Simulation summary

An O atom (bonded to 2 In and 2 Zn; 3.61 Å from the defect) at interstitial H (charge -1; as a hydroxyl; nearest metals Zn at 2.5 Å, Ga at 2.5 Å, In at 2.8 Å, Zn at 2.8 Å and In at 3.0 Å) in amorphous mixed oxide of indium, gallium and zinc in the atomic proportions 2:2:1 was studied in r2SCAN (remark: such values missed their lab check; a learned potential made the glass; metals trap two of the electrons, and in HSE06 such forms are almost never as stable as charge +1), where its nuclear quadrupole coupling constant C_Q of ¹⁷O equals 1.83 MHz and its asymmetry parameter η of the electric field gradient tensor equals 0.17.

Within HSE06 ΔSCF on r2SCAN+rVV10 geometries, a C atom (bonded to 3 H and C; one of 4 alike) of intact adsorbed Zr(NEtMe)4 on clean (100)-oriented MgO surface (adsorbed at a surface density of 0.71 × 10¹⁴ per cm²) (remark: not checked against measurements) is found to have a core-level C 1s binding-energy shift (relative to C bonded to 3 H and C in gaseous Zr(NEtMe)4) of -0.83 eV.

Within r2SCAN, Ag impurity in cubic TiN (titanium nitride) (Fm-3m, cubic) (element-rich limits at μi = μi(pure element) or where a vacancy formation energy reaches zero, other compounds neglected) (remark: not checked against measurements) is found to have an activation energy for interstitial diffusion at equilibrium under Ti-rich conditions, referenced to the most stable site of 7.48 eV and an activation energy for interstitial diffusion at equilibrium under N-rich conditions, referenced to the most stable site of 9.69 eV.

Within r2SCAN, hexagonal GaN (gallium nitride) (P63mc, hexagonal) (wurtzite phase, under uniaxial compressive stress in the [10-10] direction) is found to have a bond distance r_Ga–N (bond stretched most by the load, compressive strain 0%) of 1.949 Å, a bond distance r_Ga–N (bond stretched most by the load, compressive strain 0.8%) of 1.946 Å, a bond distance r_Ga–N (bond stretched most by the load, compressive strain 2%) of 1.943 Å, a bond distance r_Ga–N (bond stretched most by the load, compressive strain 4%) of 1.939 Å, a bond distance r_Ga–N (bond stretched most by the load, compressive strain 6%) of 1.936 Å and a bond distance r_Ga–N (bond stretched most by the load, compressive strain 8%) of 1.934 Å.

Within r2SCAN on r2SCAN+rVV10 geometries, a C atom (in C4H10Al; bonded to 2 H, C and Al; one of 2 alike) of the adsorbed product of the step O-H* + AlEt3 → O-AlEt2* + C2H6 on amorphous HfO2 surface at a coverage of 6.7 OH per nm² (adsorbed at a surface density of 0.84 × 10¹⁴ per cm²) (remark: one small patch, and a learned potential made the glass; the product may have lower forms) is found to have a ground-state Bader charge of C of -0.64 e, a q_Bader(C) with the core hole (hole charge included) of -1.28 e, a ΔN_Bader of the adsorbate (core-hole state minus ground state, overestimates charge transfer) of 0.08 and a CLS_max − CLS_min for C 1s over like atoms (initial state) of 0.32 eV.

Methoxytrimethylsilane adsorbed on clean (110) facet of W (supercell area of 1.13 nm²) was studied in transition-state theory on rev-vdW-DF2//r2SCAN+rVV10 (remark: this method missed its lab check on desorption), where its Arrhenius parameter Ea of molecular desorption at 250 °C equals 0.76 eV, its log10[k_des,mol (s⁻¹)] at 150 °C equals 9.1, its log10[k_des,mol (s⁻¹)] at 250 °C equals 10.9, its log10[k_des,mol (s⁻¹)] at 350 °C equals 12.0 and its log10[k_des,mol (s⁻¹)] at 450 °C equals 12.8.

the gas-phase reaction Cd(NH2)2 → Cd(NH2) + NH2 was studied in a collision-limit estimate on PBE0-D3(BJ) (remark: not checked against measurements), where its upper-limit estimate of log10(k∞ / s⁻¹) at T = 200 °C equals -12.5, its upper-limit estimate of log10(k∞ / s⁻¹) at T = 300 °C equals -7.2 and its upper-limit estimate of log10(k∞ / s⁻¹) at T = 400 °C equals -3.6.

Interstitial C in 3C-SiC (F-43m) (3C polytype, charge +1, spin 1/2, about D2 symmetry, nucleus: Si with 4 C at 1.87 to 1.90 Å, 3.08 Å from the atom with the most spin, mean of 4 alike) was studied in r2SCAN on HSE06 geometries (remark: the isotropic part lacks core polarization), where its A_iso(²⁹Si) equals -4.08 MHz and its b(²⁹Si) (A∥ = a + 2b) equals -0.42 MHz.

A Ti interstitial in 2H-tungsten disulfide was studied in DD-RSH-CAM (remark: a lower state may be missing; a further charge may be stable; this method missed its lab check), where its highest stable defect charge state equals 2 e and its lowest charge state that is stable equals 0.00 e.

the reaction [In(H2O)6]³⁺ + C2H7NO ⇌ [In(C2H7NO)(H2O)4]³⁺ + 2 H2O in aqueous solution (ligand, in any protonation state: ethanolamine) was studied in PBE0-D3(BJ)/SMD//B3LYP-D4 with 12 explicit outer waters (remark: the same calculation in ωB97M-V/SMD missed its lab check; the method's mean absolute error on like measurements is 2.2 log units; a structure keeps a stray imaginary mode), where its log K for binding at 25 °C equals 6.3.

Y at the B position in cubic boron arsenide (uncharged, Y shifted off its lattice site, akin to an interstitial next to a vacancy, 1E20 defects per cm³) was studied in r2SCAN + T-matrix and Boltzmann transport (remark: this method missed its lab check), where its phonon thermal conductivity at 300 K with the defect's mass mismatch but unchanged force constants equals 185 W/m-K and its lattice thermal conductivity at 300 K with defect scattering from force-constant changes only equals 105 W/m-K.

Within HSE06, interstitial Rh in diamond cubic Si (Fd-3m) (in its lowest form at each charge) is found to have a thermodynamic transition level ε(0/-1) relative to the valence band maximum at a hydrostatic volumetric strain of -1.5% of 0.586 eV, a thermodynamic transition level ε(0/-1) relative to the valence band maximum at a hydrostatic volumetric strain of +1.5% of 0.567 eV, a (0/-1) transition level above the valence band maximum under +2% biaxial (001) in-plane strain, for the lowest-energy orientation of 0.434 eV, a (0/-1) charge transition level above the VBM at -1% strain under uniaxial stress along [110], most favorable defect orientation of 0.532 eV and a (0/-1) charge transition level above the VBM at +1% strain under uniaxial stress along [110], most favorable defect orientation of 0.542 eV.

Within r2SCAN+rVV10, Re adatom on free-standing 1H-MoS2 monolayer with a MoS_3 vacancy cut from the upper face, one Mo removed with three of its S neighbours (relaxed adsorption geometry, approach from above) is found to have a Bader partial charge of rhenium of 0.45 e, a Hirshfeld-partitioned spin magnetization on Re of 0.68 Bohr magnetons, a total spin magnetic moment of 1 Bohr magnetons, a shortest rhenium–sulfur distance of 2.30 Å and a shortest rhenium–molybdenum distance of 2.92 Å.

Within PBEsol, w-AlN ((0001)-oriented film, -1% biaxial strain) (remark: not checked against measurements) is found to have a static relative permittivity εr normal to c at constant strain of 8.09 and an εzz (static, z ∥ c) at constant strain of 9.59.

A C atom (in C2H7Si; bonded to 3 H and Si; one of 2 alike) of reacted SiHMe3 (split into C2H7Si (on Al and O) and CH3 (on Al)) on bare (0001) surface of α-Al2O3 (adsorbed at a surface density of 0.73 × 10¹⁴ per cm²) was studied in r2SCAN on r2SCAN+rVV10 geometries (remark: other products may be lower), where its ground-state Bader charge of C equals -0.78 e, its q_Bader(C) with the core hole (hole charge included) equals -1.43 e, its ΔN_Bader of the adsorbate (core-hole state minus ground state, overestimates charge transfer) equals 0.12 and its CLS_max − CLS_min for C 1s over like atoms (initial state) equals 0.09 eV.

The (10-11) surface of WAl5 (P6322) (outer planes as cut: Al/Al/Al/Al at depths of 0.0/0.3/0.6/0.9 Å, number 1 by rising energy of 2 such terminations, which differ deeper down) was studied in r2SCAN+rVV10//rev-vdW-DF2 (remark: not checked against measurements), where its vacuum work function equals 4.46 eV.

Al in place of one Ti atom 4.2 Å below the Al-terminated γ-TiAl(110) surface (indices of the four-atom cell) was studied in RPBE on rescaled rev-vdW-DF2 geometries (remark: the same calculation in rev-vdW-DF2 missed its lab check on pure metals), where its formation energy of substitutional Al on the Ti site (referenced to the elemental solids) equals 0.09 eV.

Within transition-state theory on r2SCAN+rVV10 (no better than guessing on published processes), the initial uptake of MoO2Cl2 after the inhibitor (dimethylamino)trimethylsilane (100 Pa; a layer with a one-molecule gap in each cell wherever it stays) on pristine Cu(111) compared to a-HfO2 with a surface OH density of 6.7 per nm² (precursor supplied at 10 Pa) (remark: this method missed its lab check on sticking probabilities; first steps on ideal surfaces, not a film's selectivity; one patch of a glass that a learned potential made; this approach missed its lab check on selectivity) is found to have a log10 of the uptake selectivity for Cu(111) over HfO2 (ratio of rates) at 250 °C of -0.1.

Within optB88-vdW//r2SCAN+rVV10, the reaction BuSH → SBu* + H* (by S-H scission; BuSH = butanethiol) on disordered RuO2 layer on Ru(0001), with 3.8 OH per nm² (a model of ruthenium's native oxide) (1.57 nm² cell) (remark: not checked against measurements; its electronic state is in doubt; one patch of a glass that a learned potential made) is found to have a ΔE_rxn (separated reactants → adsorbed products) of -1.47 eV.

the gas-phase dissociative electron attachment e⁻ + BMeBr2 → BMeBr + Br⁻ was studied in PBE0-D3(BJ)//ωB97X-D3(BJ) (remark: not checked against measurements), where its minimum energy thermochemically required for the reaction at 0 K equals 1.09 eV.

Within binary-encounter-Bethe (BEB) theory on Hartree-Fock orbitals with an ωB97M-V threshold, gaseous MoCl2(NMe2) (name: dichloro(dimethylamido)molybdenum) (remark: not checked against measurements; Hartree-Fock's electronic state may differ from DFT's) is found to have a total ionisation cross section σ_ion for 70 eV electrons of 17.9 Å², a total ionisation cross section σ_ion for 100 eV electrons of 17.4 Å², a total ionisation cross section σ_ion for 200 eV electrons of 13.9 Å², a total ionisation cross section σ_ion for 500 eV electrons of 8.13 Å² and a total ionisation cross section σ_ion for 1000 eV electrons of 4.93 Å².

The Rh self-interstitial in cubic Rh (rhodium) (Fm-3m, cubic) (lowest-energy non-dumbbell interstitial found, in an open site) was studied in PBEsol (remark: not checked against measurements), where its defect formation energy equals 6.58 eV.

the reaction BBB* → B2* + B* on Al-terminated RuAl(100) was studied in rev-vdW-DF2 (remark: the saddle has no imaginary mode on a rigid slab), where its length of the breaking B-B bond at the TS equals 2.77 Å, its net adsorbate charge at the transition state from Bader analysis equals -3.97 e and its ΔZPE‡ (forward) equals -0.03 eV.

Within HSE06, V_O defect in amorphous In-Zn oxide, In/Zn = 1/5 (number of atoms: 150, sample index: 3) (remark: a learned potential made the glass; not checked against measurements; corrected for the glass's own relaxation; a lower path may be missing) is found to have a long-range diffusion barrier relative to the most stable site, q = +2 of 1.31 eV.